- ScNiPt3Au in R3m: r²SCAN bulk modulus K 198 GPa
- Y2Ru4BCP2 in C2/m: PET-OMAD-S (machine-learned potential) bulk modulus K 192 GPa
- NbAu4 in I4/m: r²SCAN bulk modulus K 174 GPa
- In4GaTe3Se2 in R-3m: PET-OMat-S (machine-learned potential) bulk modulus K 42 GPa
- Cd3Zn2SeTe2S2 in Pm: MACE-MPA-0 (machine-learned potential) bulk modulus K 44 GPa
- Ti8C2N3 in C2/m: GGA-PBEsol bulk modulus K 193 GPa
- Sb2H8IBr in P4mm: vdW-DF3-opt2 bulk modulus K 19 GPa
- Mg2Rh2Si in P4/mbm: MACE-MPA-0 (machine-learned potential) bulk modulus K 110 GPa
- Au4Cu in I4/m: EAM (force field) bulk modulus K 198 GPa
- V8AlGa3 in Immm: PET-MAD-S 1.6 (machine-learned potential) bulk modulus K 152 GPa
- TiNb5Mo6 in Immm: GGA-PBEsol bulk modulus K 224 GPa
- CuGa2AsTe2 in I-4m2: PET-MAD-S 1.6 (machine-learned potential) bulk modulus K 54 GPa
- ZrAuGa in F-43m: PET-OMat-S (machine-learned potential) bulk modulus K 120 GPa
- VRh8 in I4/mmm: GGA-PBEsol bulk modulus K 289 GPa
- TiSnSe4 in P2/c: MACE-MPA-0+D3(BJ) (machine-learned potential) bulk modulus K 32 GPa
- Li4Hf3TiRh4Pb4 in P-43m: GGA-PBEsol bulk modulus K 131 GPa